Computed values

compound; system; theory; remark; result
amorphous InGaZnO4 with a low mass density of 5.53 g cm⁻³; "In atom (bonded to 5 O; 3.66 Å from the defect) at interstitial H (charge -1; as a hydroxyl; nearest metals In at 2.6 Å, Ga at 2.6 Å, Ga at 3.1 Å, In at 3.3 Å and Ga at 3.4 Å)"; r²SCAN; "not checked against measurements; a learned potential made the glass; metals trap two of the electrons, and in HSE06 such forms are almost never as stable as charge +1; without the cell's charged background, about 0.2 eV higher per unit of positive charge; with the core hole its sign may differ"; "initial-state In 1s binding-energy shift (relative to its element's mean in the defect-free film) 0.22 eV; initial-state In 1s binding-energy shift (relative to the same atom without the defect) 0.17 eV"
AlHCl(a) → AlH(a) + Cl(a) on the Rh(111) facet; -; rev-vdW-DF2; the barrier may be far too high, as the path may not begin at the reactant's lowest pose; "Al-Cl distance in the transition state (breaking bond) 2.59 Å; magnitude of the transition state's imaginary frequency (rigid slab) 102 cm-1; net Bader charge on the adsorbate in the transition state 0.78 e; zero-point correction to the forward barrier -0.01 eV"